Computed values

| formula | space group | system | theory | remark | result |
|---|---|---|---|---|---|
| gaseous Rh(C2H5)Cl3I | - | - | ωB97M-V//ωB97X-D3(BJ) | a species has a lower, rearranged form | ΔE(triplet → singlet) 23.3 kJ mol⁻¹ |
| solid Ga2(C4H7O3)2(Me)4 (C4H7O3 has SMILES COC(=O)C(C)[O-]) | - | molecules packed in space group P21, Z(primitive) = 2 | rev-vdW-DF2 | - | average gallium–oxygen bond length 2.019 Å; average gallium–carbon bond length 1.974 Å; shortest nonbonded H...H distance between molecules 2.16 Å; nearest C–H distance between neighboring molecules 2.77 Å; shortest nonbonded C...C distance between molecules 3.40 Å; nearest Ga–C distance between neighboring molecules 3.95 Å |
| bare a-Al₂O₃ surface | - | reacted EtOH (split into C2H5O (on Al) and H (on O)), surface concentration Γ = 0.90 nm⁻² | r2SCAN on r2SCAN+rVV10 geometries | one small patch, and a learned potential made the glass; other products may be lower | change in vacuum level on adsorption (after minus before) -0.25 eV |
| m-HfO₂ | - | O vacancy neighboring substitutional W on the Hf site (V_O–W_Hf), on O bonded to 4 Hf at 2.20 Å on average, magnetization 2 μB per cell at charge 0 and 3 μB per cell at charge -1, not the lowest-energy form at charge -1 | DD-r2SCAN + one-dimensional multiphonon theory with HSE06 coupling | from an extrapolated curve; such values missed their lab check badly, and real capture can be far faster | σ_n(T = 300 K) for direct multiphonon capture of an electron at a defect of charge 0 2.4e-14 cm² |
| amorphous Si3N4 with 4.3 NH2 and 4.3 NH per nm² | - | etch step (*N)2SiF2 + HF(g) → (*N)SiF3 + *NH (HF breaking the Si-N back bond; once the site has reacted with 1 HF), at the Si that starts bonded to F at 1.59, F at 1.60, N at 1.72 and N at 1.73 Å, whose 1.72 Å bond breaks, 1.16 nm² cell | HSE06-D3(BJ)//r2SCAN+rVV10 | not checked against measurements; its edge-sharing tetrahedra may be unusually reactive; one patch of a glass that a learned potential made; one site of one small amorphous model; the surface is metastable, as it has a lower form | energy of the product state with respect to the non-interacting reactants -0.96 eV |
| wurtzite ZnO | P6₃mc | substitutional Si on the Zn site neighboring substitutional Ag on the Zn site (Si_Zn–Ag_Zn), charge +2, spin 1/2, about C1 symmetry, nucleus: Zn with 4 O at 1.94 to 2.13 Å, 3.39 Å from the atom with the most spin | HSE06 | the isotropic part lacks core polarization | isotropic hyperfine coupling constant of ⁶⁷Zn -7.80 MHz; ⁶⁷Zn dipolar hyperfine coupling T (A∥ = a_iso + 2T) -0.90 MHz |
| wet-etch step in which aqueous OH⁻ breaks the Si-O bond of the SiO₂ cluster model Si(OSiH₃)F₂-OSiH₃ | - | microsolvated by 6 extra waters, 1 mol/L etchant, associative route | ωB97M-V/SMD//B3LYP-D4 | this method missed its lab check | relative electronic energy of intermediate 3 (adduct, separated reactants as zero) -70.8 kJ mol⁻¹; electronic energy of TS4 (H transfer) relative to the separated reactants -66.6 kJ mol⁻¹; ΔE(INT4, adduct) vs. separated reactants -81.9 kJ mol⁻¹; electronic energy of adduct intermediate I5 measured from the separated-reactant limit -77.4 kJ mol⁻¹; ΔE_el(TS5, Si–O cleavage) vs. separated reactants -78.0 kJ mol⁻¹; ΔE_elec of the product complex vs. separated reactants -118.7 kJ mol⁻¹ |
| monoclinic ZrO₂ | - | substitutional Y on the Zr site neighboring substitutional Ta on the Zr site (Y_Zr–Ta_Zr), ground-state configuration in each charge state | DD-r2SCAN | the supercell may bias an open shell's anisotropy; not checked against measurements | lowest principal value of the defect elastic dipole, q = +1, Fermi energy at the valence-band maximum (expansion positive) 1.4 eV; middle eigenvalue of the elastic dipole tensor, charge state +1, E_F at the valence band maximum (positive for lattice expansion) 3.3 eV; largest principal value of the elastic dipole tensor in charge state +1 with the Fermi level at the VBM (positive for lattice expansion) 4.7 eV |
| reaction AlH(acac)* → Al(acac)* + H* on Al/Cu-terminated η2-CuAl(001) (axes b < c < a) | - | acac: acetylacetonate | r2SCAN+rVV10//rev-vdW-DF2 | this method puts whole depositions too far uphill | ΔE of reaction with adsorbates at infinite separation 0.76 eV |
| gas-phase dissociative ionization e⁻ + Sb(SiMe3)Cl2 → Sb(SiMe3)Cl + Cl⁺ + 2 e⁻ | - | - | ωB97M-V//ωB97X-D3(BJ) | not checked against measurements | thermodynamic energy threshold E_thr at 0 K 16.33 eV |
| a-InGaZnO (In:Ga:Zn = 2:1:3) | - | O atom (bonded to 3 In and 1 Zn at 2.00 to 2.28 Å), undefected host, quenched structure no. 7 | HSE06 on r2SCAN geometries | such values missed their lab check; a learned potential made the glass | ¹⁷O quadrupole coupling constant (C_Q) -1.90 MHz |
| Al-P bond oxidation in an aqueous medium with H₂O₂ as the oxidizing agent (AlP represented by an Al(OH)₂(H₂O)-PH₂ cluster) | - | stepwise oxidative pathway, 1 M etchant, 3 added explicit waters | ωB97M-V/C-PCM//B3LYP-D4 | this method missed its lab check; includes the metal's uptake of water; the metal may hold too few waters | Gibbs free energy of the third intermediate (bond intact, new non-water ligand on the metal) relative to the separated reactants at 25 °C -59.1 kJ mol⁻¹; Gibbs energy ΔG of the post-reactive complex relative to the reactants at infinite separation (25 °C) -440.7 kJ mol⁻¹ |